{"formula": "tetragonal Sb2POCl", "sg": "#129", "case": "(100) face, 5.8 Å film", "xc": "SevenNet-0 (machine-learned potential)", "surface energy per unit area [J m⁻²]": 0.3}
{"formula": "Ti4CN", "sg": "I-4m2", "xc": "r2SCAN meta-GGA", "remark": "doubtful: it includes the strain energy of another functional's geometry", "E_form [eV atom⁻¹]": -1.1}
{"formula": "rhombohedral Li2TaNbO6", "sg": "#146", "xc": "HSEsol", "calculated electronic band gap [eV]": 4.9}
{"formula": "SiC", "sg": "P-6m2", "case": "sheet, 2 layers", "experiment": "SiC (4H, P63mc): electron affinity 3.2 eV", "xc": "DFT-LDA", "remark": "doubtful", "electron affinity [eV]": 3.5}
{"formula": "rhombohedral Cd2PCl", "sg": "#160", "case": "(11-20) face, 6.5 Å film", "xc": "WC", "electron affinity [eV]": 4.0}
{"formula": "hexagonal Ni2P", "sg": "#189", "case": "(10-10) face, 10.1 Å film", "xc": "GGA-PBEsol", "E_vac − E_F [eV]": 5.0}
{"formula": "delta-WN", "sg": "#187", "case": "(11-20) face, 4.3 Å film", "xc": "GGA-PBE", "average DOS within approximately ±0.2 eV of the Fermi level [states/eV per atom]": 0.674}
{"formula": "TiO2-II", "sg": "Pbcn", "case": "(001) surface, 4.9 Å film", "experiment": "TiO2 (rutile, P42/mnm): mean surface energy 2.2 J/m² (anhydrous surface)", "xc": "Buckingham (force field)", "surface energy per unit area [J m⁻²]": 1.8}
{"formula": "monoclinic LiSbSeS", "sg": "#6", "xc": "PW91", "calculated electronic band gap [eV]": 0.0}
{"formula": "LiAlSi", "sg": "P4/nmm", "xc": "GGA-PBEsol", "average DOS within approximately ±0.4 eV of the Fermi level [states/eV per atom]": 0.186}
{"formula": "orthorhombic AgSi4", "sg": "#69", "xc": "SCC-DFTB (tight binding)", "V/N [Å^3/atom]": 19}
{"formula": "rhombohedral RuIr", "sg": "#166", "xc": "GGA-PBEsol", "E_form [eV atom⁻¹]": 0.0}